amorphous Ga–In–As–Se (13 at.% Ga, 9 at.% In, 19 at.% As and 59 at.% Se) by r2SCAN with HSE06's shift (remark: a learned potential made the glass) -> refractive index at 1550 nm 2.694
amorphous Ge28Sb18Se54 by r2SCAN with HSE06's shift (remark: a learned potential made the glass) -> refractive index at 1550 nm 3.370